Calculated properties

transition-state theory on ωB97M-V//r²SCAN+rVV10 gives the reaction Ru(tmm)(CO)3 → Ru(tmm)(CO)2* + CO (Ru(tmm)(CO)3 = tricarbonyl(trimethylenemethane)ruthenium) at a full inhibitor layer of acetic acid (bound by AcOH + OH* → C2H3O2* + H2O; 0.7 per nm²) on methylated amorphous SiO2 with 2.8 Si-CH3/nm² and 1.4 OH/nm² (model of SiOCH) (1.45 nm² supercell, gas pressure 10 Pa) (remark: not checked against measurements; one patch of a glass that a learned potential made; the slab may have a lower form; with estimated vibrations) an Arrhenius activation energy for desorption of the gaseous product at 250 °C of 0.13 eV and a log10 k_des (k_des in s⁻¹) for the gaseous product at 250 °C of 12.8.